DFT results

- Ir4Rh2NiAl7 in C2/m: r²SCAN average distance from the Ir site to its first coordination shell 2.691 Å
- ZrIr3Ge4 in Pm: r²SCAN average distance from the Ir site to its first coordination shell 2.728 Å